Task: estimate the r2SCAN+rVV10 with HSE06 band edges result for the CsCl-type PrHg (110)/cubic BN (110) interface (remark: this method failed a lab check: a barrier's change between two metals on one substrate; 4f levels left out).
Answer: Φ$_{Bn}$ 2.43 eV and Φ$_{Bp}$ 3.36 eV

Task: estimate the r2SCAN+rVV10 with HSE06 band edges result for the orthorhombic ScGe (001)/trigonal Te (10$\bar{1}$0) interface, coincidence cell 2 (remark: this method failed a lab check: a barrier's change between two metals on one substrate).
Answer: Φ$_{Bn}$ 0.437 eV and Φ$_{Bp}$ -0.0252 eV

Q: What does r2SCAN+rVV10 with HSE06 band edges give for the CrB-type NiB (010)/monoclinic ScAl$_3$N$_4$ (010) [wurtzite (11-20)] interface (remark: this method failed a lab check: a barrier's change between two metals on one substrate)?
A: The Φ$_{Bn}$ is 2.56 eV and the Φ$_{Bp}$ is 2.48 eV.

Task: estimate the r2SCAN+rVV10 with HSE06 band edges result for the rhombohedral Y$_2$C (0001)/spinel Ag$_2$MoO$_4$ (111) interface (remark: this method failed a lab check: a barrier's change between two metals on one substrate).
Answer: Φ$_{Bn}$ 1.46 eV and Φ$_{Bp}$ 2.03 eV

Q: What does r2SCAN+rVV10 with HSE06 band edges give for the hexagonal LaGa$_2$ (10$\bar{1}$2)/monoclinic SrAl$_4$O$_7$ (001) interface (remark: this method failed a lab check: a barrier's change between two metals on one substrate)?
A: The Φ$_{Bn}$ is 0.872 eV and the Φ$_{Bp}$ is 4.72 eV.

Q: What does r2SCAN+rVV10 with HSE06 band edges give for the face-centered cubic Ag (100)/hexagonal CuScO$_2$ (11$\bar{2}$0) interface, coincidence cell 2 (remark: this method failed a lab check: a barrier's change between two metals on one substrate)?
A: The Φ$_{Bn}$ is 2.17 eV and the Φ$_{Bp}$ is 1.48 eV.

Task: estimate the r2SCAN+rVV10 with HSE06 band edges result for a film of Ni (001) on ZrO$_2$ (111) (baddeleyite type).
Answer: Φ$_{Bn}$ 1.65 eV
When Ni on ZrO2 is measured, the Schottky barrier for electrons is 3.2 eV (ALD film on (100) Si, internal photoemission).

Task: estimate the r2SCAN+rVV10 with HSE06 band edges result for the face-centered cubic Ag (100)/rutile CoF$_2$ (110) interface (remark: this method failed a lab check: a barrier's change between two metals on one substrate).
Answer: Φ$_{Bn}$ 2.15 eV and Φ$_{Bp}$ 2.82 eV

Q: What does r2SCAN+rVV10 with HSE06 band edges give for the hexagonal C (0001)/tetragonal Cu$_2$ZnGeSe$_4$ (101) interface (remark: this method failed a lab check: a barrier's change between two metals on one substrate)?
A: The Φ$_{Bn}$ is -0.0818 eV and the Φ$_{Bp}$ is 0.877 eV.

Task: estimate the r2SCAN with HSE06 band edges result for the GaAs (110)–YAs interface (remark: this method failed a lab check: a barrier's change between two contacts on one III–V crystal; this method failed a lab check: a barrier's change between two nitrides or other such compounds on Si or Ge).
Answer: Φ$_{Bn}$ 0.825 eV and Φ$_{Bp}$ 0.401 eV

Task: estimate the r2SCAN+rVV10 with HSE06 band edges result for the hexagonal TaS$_2$ (0001)/α-SnWO$_4$ (010) interface (remark: this method failed a lab check: a barrier's change between two metals on one substrate).
Answer: Φ$_{Bn}$ 1.37 eV and Φ$_{Bp}$ 0.411 eV

Q: What does r2SCAN+rVV10 with HSE06 band edges give for P4/nmm ZrS(001) on R-3m RbSmSe2(11-20) (remark: this method failed a lab check: a barrier's change between two metals on one substrate; 4f levels left out)?
A: The Φ$_{Bn}$ is 0.661 eV and the Φ$_{Bp}$ is 1.85 eV.